First-principles data

Within LAK on r2SCAN geometries, an O atom (bonded to 4 Zn; 3.17 Å from the defect) at an O vacancy (charge 0; the missing O was bonded to 1 In and 3 Zn; nearest metals Zn at 1.7 Å, Zn at 1.9 Å, Zn at 2.0 Å, In at 2.6 Å and Zn at 3.1 Å) in amorphous indium-zinc oxide (1:5 In:Zn) (remark: such values missed their lab check; a learned potential made the glass; it may ionize in a larger cell; the sign means little, as η is near 1) is found to have a ¹⁷O quadrupole coupling constant (C_Q) of -1.84 MHz. O-vacancy defect near the interface between Al₂O₃ and Al₀.₂₅Ga₀.₇₅N(0001) (0.8 Å into the amorphous Al2O3 from interface 1, the Ga face, (0001), of Al0.25Ga0.75N against Al2O3, at a site bonded to 2 Al + 1 Ga, Fermi level at the VBM of Al0.25Ga0.75N, against O2 molecules) was studied in HSE06 (remark: one site in one model; not checked against measurements), where its E_f (q = +1) equals 3.17 eV and its E_f (q = 0) equals 5.22 eV. gaseous OsS3 (name: osmium trisulfide) was studied in binary-encounter-Bethe (BEB) theory on G0W0 levels//ωB97X-D3(BJ) (remark: not checked against measurements), where its total electron ionization cross section at 10 eV equals 0.105 Å², its total electron ionization cross section at 12 eV equals 1.30 Å², its total electron ionization cross section at 15 eV equals 4.12 Å², its total electron ionization cross section at 20 eV equals 8.30 Å², its total electron ionization cross section at 30 eV equals 13.4 Å² and its total electron ionization cross section at 50 eV equals 16.7 Å². Within r2SCAN, Vac_Zn in ZnTe (zinc telluride) (space group F4̄3m) (spin magnetic moments of 0 and 1 μB in charge states 0 and -1, respectively) (remark: the spin is unsure; one charge would lose its carrier to a band; this method missed its lab check) is found to have an E(1−/0) - E_VBM of -0.24 eV and an E_CBM - E(1−/0) of 2.04 eV. Within ωB97M-V/C-PCM//B3LYP-D4, the aqueous cleavage of the Zn-Te bond of Zn(OH)(H2O)2-TeH (a cluster model of ZnTe) by water (3 further explicit waters, in pure water, hydrolysis) (remark: this method missed its lab check; the vibrations don't confirm a saddle; the metal has fewer neighbors than in many solids, so may react far more easily than its film; the metal may hold too few waters; ωB97M-V's barriers on metals are below measured ones) is found to have a free energy of activation ΔG_act (25 °C, max. rise from reactants or any prior minimum) of 56.3 kJ/mol and a log10(k_Eyring/s⁻¹) per bond at 25 °C in pure water of 2.9. Cd_Y in trigonal yttrium oxyfluoride was studied in HSE06 (remark: this charge state isn't settled), where its shortest Cd–F bond length, q = +2 equals 2.21 Å and its off-centre displacement of the Cd atom at charge +2 equals 0.54 Å. Within HSE06 on r2SCAN geometries, an In atom (bonded to 6 O at 2.11 to 2.22 Å) in amorphous indium-gallium oxide (2:1 In:Ga) (quenched structure 3, no defects) (remark: such values missed their lab check, which had only other elements; a learned potential made the glass) is found to have a quadrupole coupling constant C_Q of ¹¹⁵In of 129 MHz. Within r2SCAN, an O atom (of a hydroxyl; neighbours Ga at 1.89 Å (which has 4 O), Ga at 1.89 Å (4 O); H at 0.973 Å; 0.97 Å from the defect) at interstitial H (charge +1; as a hydroxyl; nearest metals Ga at 2.4 Å, Ga at 2.4 Å, Ga at 2.8 Å, Ga at 3.0 Å and Ga at 3.1 Å) in amorphous gallium-zinc oxide (5:1 Ga:Zn) (remark: not checked against measurements; a learned potential made the glass; without the cell's charged background, about 0.2 eV higher per unit of positive charge; with the core hole its sign may differ) is found to have an O 1s BE shift (initial state only) vs. mean O BE of the defect-free film of 1.17 eV and a ΔEB(O 1s, initial state) with respect to the same site in the defect-free cell of 1.68 eV. Within HSE06 ΔSCF on r2SCAN+rVV10 geometries, a surface O atom (bonded to 3 Al, and to Ti of the adsorbate; level with the adsorbate-free surface's top heavy atom; O-Al 1.80 to 2.00 Å, O-adsorbate Ti 2.17 Å) beside intact adsorbed TiI4 on clean α-Al₂O₃(0001) slab (surface coverage 0.73 nm⁻²) (remark: its lab check passed, but had no case like this; partly dissociated, with a bond stretched by over 18%; at best metastable, as a reacted form is lower) is found to have an EB(O 1s) (adsorbate-free surface E_vac = 0, calibrated to one experimental line) of 535.95 eV and an O 1s BE shift from the substrate signal of 0.72 eV. Within LAK ΔSCF on r2SCAN geometries, an O atom (neighbours Ga at 1.89 Å (which has 4 O), Zn at 1.91 Å (3 O), Zn at 2.09 Å (4 O), In at 2.33 Å (4 O); 3.5 Å from the defect) at an O vacancy holding one H (charge -1; as H on metal; the missing O was bonded to 3 In; nearest metals In at 1.7 Å, In at 1.8 Å, In at 2.2 Å, Zn at 3.1 Å and In at 3.2 Å) in amorphous InGaZnO4 (remark: not checked against measurements; a learned potential made the glass; it may ionize in a larger cell; metals trap two of the electrons, and in HSE06 such forms are almost never as stable as charge +1; without the cell's charged background, about 0.2 eV higher per unit of positive charge) is found to have an O 1s XPS binding energy shift vs. the mean over O atoms in the defect-free film of 0.25 eV. Within r2SCAN, an O atom (bonded to 2 Ga and 1 Zn; 3.15 Å from the defect) at an O vacancy holding one H (charge -1; as H on metal; the missing O was bonded to 3 Ga; nearest metals Ga at 1.2 Å, Ga at 1.8 Å, Ga at 2.8 Å, Ga at 2.9 Å and Zn at 3.5 Å) in amorphous Ga-Zn oxide (Ga:Zn = 2:1) (remark: such values missed their lab check; a learned potential made the glass; metals trap two of the electrons) is found to have a ¹⁷O quadrupole coupling constant (C_Q) of 5.45 MHz and an asymmetry parameter of the nuclear quadrupole interaction of 0.81. Within optB88-vdW//rev-vdW-DF2, the reaction O2* → 2 O* on Rh(211) precovered with 1.7 (Cp) per nm² (1.78 nm² cell) (remark: the same calculation in rev-vdW-DF2 missed its lab check on clean surfaces' barriers; the search may have missed a lower arrangement of the layer; the clean surface's value is doubtful; the clean surface's cell may differ in width) is found to have a difference in gas-referenced transition-state energy between the covered and clean surfaces (covered − clean) of -0.21 eV. Te_O in bixbyite indium sesquioxide (space group Ia3̄) (spin magnetic moments of 1 and 0 μB in charge states +3 and +2, respectively, metastable in charge state +3) was studied in DD-r2SCAN (remark: it has rearranged away from the named sites; one charge is never the lowest (negative U); the host also self-traps holes; such values missed their lab check), where its vertical emission energy for radiative hole capture at charge state +2 equals 0.21 eV and its Franck-Condon photoionization energy for hole release from charge +3 equals 2.31 eV. Within HISS, vanadium (V, which isn't a vacancy) on Al's site in wurtzite AlN (space group P63mc) (net spin 1 μB at charge +1 and 2 μB at charge 0) (remark: such values missed their lab check) is found to have a PL band width W(0 K) for electron capture by the +1 state of 0.69 eV and a full width at half maximum of the emission band at 0 K for hole capture at charge 0 of 0.66 eV. Within ωB97M-V/SMD//B3LYP-D4, TS3 (aqueous Zr–O cleavage by HF₂⁻, Zr(OH)₃-OZr(OH)₃ cluster model of ZrO₂) (1 further explicit water, etchant at 1 mol/L, a path on which the metal first binds the new group; at this point: H transfer) is found to have a bond order (Wiberg) of the Zr–O linkage to the departing fragment of 0.38, a central Zr atomic charge (IAO) of 1.80 e and a q_IAO(leaving O) of -0.86 e. Within optB88-vdW//rev-vdW-DF2, the formation of Ru(CO)₄* and CO* from Ru(CO)₅* on the Al-terminated (100) face of RuAl precoated with aluminum at 14.9 at./nm² (cell cross-section 1.61 nm^2) (remark: the same calculation in rev-vdW-DF2 missed its lab check on clean surfaces' barriers; the surface itself rearranges; the layer is metastable; further bonds break past the saddle) is found to have a transition-state energy relative to the gas-phase reactant of -2.44 eV and a difference in gas-referenced transition-state energy between the covered and clean surfaces (covered − clean) of -0.42 eV. Within optB88-vdW//rev-vdW-DF2, the reaction TiI₄* + H* → TiI₃* + HI* on Al-terminated Al₃Ti(110) precovered with 17.1 H per nm² (cell cross-section 1.4 nm^2) (remark: the same calculation in rev-vdW-DF2 missed its lab check on clean surfaces' barriers; the surface itself rearranges; the layer rearranges into a higher form than its reference, and a lower one may exist; an adsorbed state may be short-lived; it may split as it lands; close to its periodic image, so may depend on the cell's size; the search may have missed a lower arrangement of the layer) is found to have an energy barrier measured from the isolated adsorbed reactants of 1.42 eV. A Zn atom (bonded to 4 O; 3.27 Å from the defect) at interstitial H (charge -1; as a hydroxyl; nearest metals Ga at 2.4 Å, Ga at 2.4 Å, In at 3.0 Å, In at 3.0 Å and Zn at 3.3 Å) in amorphous In-Ga-Zn oxide (In:Ga:Zn = 3:1:1) was studied in r2SCAN (remark: not checked against measurements; a learned potential made the glass; metals trap two of the electrons, and in HSE06 such forms are almost never as stable as charge +1; includes a lasting rearrangement of the glass; without the cell's charged background, about 0.2 eV higher per unit of positive charge; with the core hole its sign may differ), where its Zn 1s BE shift (initial state only) vs. mean Zn BE of the defect-free film equals -0.13 eV and its ΔEB(Zn 1s, initial state) with respect to the same site in the defect-free cell equals -0.06 eV. A C atom (bonded to N and 3 C) of intact adsorbed Ta(NtBu)(NEt2)3 on adsorbate-free Mo (110) facet (surface coverage 0.65 nm⁻²) was studied in r2SCAN on r2SCAN+rVV10 geometries, where its ground-state q_Bader(C) equals 0.41 e, its QTAIM charge of C in the presence of the core hole, including the hole's charge equals -0.64 e and its adsorbate's uptake of Bader electrons in response to core ionisation (overstates the charge transfer) equals 0.64. Si_Ga-Mn_Ga in wurtzite gallium(III) nitride (charge +1, spin 2, about Cs symmetry, nucleus: Si with 4 N at 1.75 to 1.79 Å, part of the defect, 3.2 Å from the atom with the most spin) was studied in DD-PBE0 on HSE06 geometries, where its net spin within the atom's Voronoi cell equals 0.009 electrons. An F atom (bonded to H, and to Si of the surface) of intact adsorbed HF on bare β-Si3N4(10-10) (coverage 0.76 per nm²) was studied in PBEsol ΔSCF on r2SCAN+rVV10 geometries (remark: not checked against measurements; at best metastable, as a reacted form is lower; less sure, as electrons probably drifted into a level that the hole pulls down), where its F 1s XPS chemical shift referenced to the F atom bonded to H in the free HF molecule equals 1.38 eV. Within HSE06 ΔSCF on r2SCAN geometries, an O atom (neighbours Ga at 1.81 Å (which has 4 O), Zn at 1.93 Å (4 O), Zn at 1.95 Å (4 O); 2.73 Å from the defect) at an O vacancy with one H 3.6 Å away (charge -1; as H on metal; the missing O was bonded to 1 Ga and 3 Zn; the metals nearest to the vacant site are Zn at 1.2 Å, Ga at 1.6 Å, Zn at 2.4 Å, Ga at 3.0 Å and Ga at 3.5 Å) in amorphous multicomponent oxide with In, Ga and Zn cations in a mole ratio of 1:3:2 (remark: not checked against measurements; a learned potential made the glass; metals trap two of the electrons, and in HSE06 such forms are almost never as stable as charge +1; without the cell's charged background, about 0.2 eV higher per unit of positive charge) is found to have an O 1s XPS binding energy shift vs. the mean over O atoms in the defect-free film of -0.76 eV. An In atom (neighbours O at 2.17, 2.18, 2.19, 2.21 and 2.31 Å; nearest metal Ga at 2.91 Å; 2.02 Å from the defect) at an O vacancy holding one H (charge 0; as H on metal; the missing O was bonded to 1 In, 1 Ga and 2 Zn; nearest metals Ga at 1.6 Å, In at 2.0 Å, Zn at 2.6 Å, Zn at 2.7 Å and Zn at 2.7 Å) in amorphous multicomponent oxide with In, Ga and Zn cations in a mole ratio of 5:1:6 was studied in r2SCAN (remark: a learned potential made the glass; it may ionize in a larger cell; this form is never the stable one in HSE06), where its s contribution to the local spin moment in the PAW sphere equals 0.054 electrons, its p contribution to the atom's net spin in its projector augmented-wave (PAW) sphere equals 0.042 electrons and its net spin of d character in the atom's projector augmented-wave sphere equals 0.011 electrons. the reaction Al(CH₃)₂* → Al(CH₃)* + CH₃* on Al/Cu-terminated θ-CuAl₂(101) was studied in RPBE//rev-vdW-DF2 (remark: this method puts whole depositions too far uphill), where its reaction energy with each species adsorbed separately equals -0.09 eV.